Simulation summary

Ba3Sc2V2P2O5 (I4/mmm, tetragonal); r2SCAN; total magnetic moment per atom 0.0 Bohr magnetons per atom
Sr2HfRuO6 (I4/m, tetragonal); r2SCAN; total magnetic moment per atom 0.2 Bohr magnetons per atom
Sc2SnSe5 (Cm); r2SCAN+rVV10; total magnetic moment per atom 0.0 Bohr magnetons per atom
Rb2AgFeCl6 (I4/m, tetragonal); r2SCAN+U+rVV10; total magnetic moment per atom 0.0 Bohr magnetons per atom
A15 Nb3Os (Pm-3n); r2SCAN; total magnetic moment per atom 0.0 Bohr magnetons per atom
RhSCl (F-43m, cubic); r2SCAN; total magnetic moment per atom 0.0 Bohr magnetons per atom
Ta4Ge (Pmn21, orthorhombic); r2SCAN; total magnetic moment per atom 0.0 Bohr magnetons per atom
ZnHfN (P1, triclinic); r2SCAN; total magnetic moment per atom 0.0 Bohr magnetons per atom
Al12O17 (Cmcm, orthorhombic); HSE06; total magnetic moment per atom 0.0 Bohr magnetons per atom
Cu2WTcO6 (R-3, rhombohedral); r2SCAN+U; total magnetic moment per atom 0.0 Bohr magnetons per atom
Sc2Au3P4 (P-1, triclinic); r2SCAN+rVV10; total magnetic moment per atom 0.0 Bohr magnetons per atom
ScAl2N3 (P63mc); r2SCAN; total magnetic moment per atom 0.0 Bohr magnetons per atom
AgMo2AsS3 (Pm, monoclinic); r2SCAN+rVV10; total magnetic moment per atom 0.0 Bohr magnetons per atom
Ti3Mn4Ru2Ge3 (I4/mmm); r2SCAN; total magnetic moment per atom 0.0 Bohr magnetons per atom
In3Te4Br (C2, monoclinic); r2SCAN+rVV10; total magnetic moment per atom 0.0 Bohr magnetons per atom
BaCa2MnPHF4 (R3m, rhombohedral); r2SCAN; total magnetic moment per atom 0.0 Bohr magnetons per atom